Computed values

SrMg6In2 [P4/mmm]; PBEsol+U; mean density of states in a window of roughly ±0.2 eV centred on EF: 0.409 states/eV per atom
Al3Co2 [P-3m1]; r2SCAN; mean density of states in a window of roughly ±0.2 eV centred on EF: 0.758 states/eV per atom
Ta2Ru2NiCo3 [C2/m]; PBEsol; mean density of states in a window of roughly ±0.2 eV centred on EF: 1.026 states/eV per atom; Hill shear modulus: 137.2 GPa; Young's modulus (Voigt–Reuss–Hill average): 353.2 GPa; polycrystalline Poisson's ratio ν (Hill average): 0.287; longitudinal wave velocity of the polycrystalline aggregate: 5.918 km s⁻¹; aggregate shear-wave velocity VS: 3.233 km s⁻¹
Mo2ReSSe5 [Cm], (001) biaxial strain, ε∥ = -2.4%, ε⊥ = 0; HISS+SOC; mean density of states in a window of roughly ±0.2 eV centred on EF: 0.346 states/eV per atom